formula  system  method  remark  result
clean Cu(111)  reaction Ru(EtCp)2 → C14H17Ru* + H* (by C-H scission; Ru(EtCp)2 = bis(ethylcyclopentadienyl)ruthenium) at a full inhibitor layer of 1,2,4-triazole (bound by triazole → C2H2N3* + ½ H2; 5.4 per nm²), less one molecule per cell,, simulation cell cross-section 1.48 nm²  optB88-vdW//r2SCAN+rVV10  not checked against measurements; the inhibitors move aside, over an unknown barrier  final-state energy with products adsorbed, relative to reactants at infinite separation 0.85 eV
hydroxylated hexagonal La2O3(0001), with 10.0 OH per nm²  reaction [C6H6N]* + MoO2Cl2 → Cl* + [C6H6N]MoO2Cl at a full inhibitor layer of aniline (bound by aniline + OH* → C6H6N* + H2O; 3.3 per nm²), less one molecule per cell,, 1.20 nm² cell  r2SCAN+rVV10  not checked against measurements; the slab has a lower form; the surface has many forms, and lower ones may exist  reaction energy between isolated reactants and isolated products -0.84 eV